Crystal, Space group, Theory, Result
Ca2ScRh5Ge2, "P4/mbm, #127", r²SCAN, absorption of a small sphere in water (400 to 700 nm) 22 μm²/μm³; absorption of a small sphere in water (700 to 1350 nm) 6.6 μm²/μm³
Gd3AmZr4O14, "R-3m, #166", r²SCAN, "sizes of spin moments (with spin-orbit coupling, Gd) 6.82 μB; sizes of spin moments (with spin-orbit coupling, Am) 5.24 μB; net spin moment (with spin-orbit coupling) 15.07 μB per formula unit"
Nb3Ni5Sb5, "C2, #5", r²SCAN, mean Bader basin volume (Nb) 14.9 Å³; mean Bader basin volume (Ni) 15.6 Å³; mean Bader basin volume (Sb) 26.4 Å³
CuSc7S5, "Cmcm, #63", r²SCAN, mean Bader charge (Cu) -2.29 e; mean Bader charge (Sc) 1.50 e; mean Bader charge (S) -1.65 e
Co2RhIr, "I-4m2, #119", r²SCAN, interband ε2 (3 eV) 19; interband ε2 (5 eV) 6.5
cubic Sr2MgWO6, -, r²SCAN, gap slope with pressure 8.5 meV/GPa; computed gap slope with log volume -1.24 eV; computed least direct gap slope with log volume -1.38 eV; hydrostatic bulk modulus 146 GPa
TlMnVSe3, Cmcm, r²SCAN, largest spin moment within a sphere 3.94 μB; best other order less best altermagnet -75 meV per magnetic atom
MgZr2Ga, "P4/mmm, #123", r²SCAN, permittivity at 633 nm (ε1) 0.54; permittivity at 633 nm (ε2) 16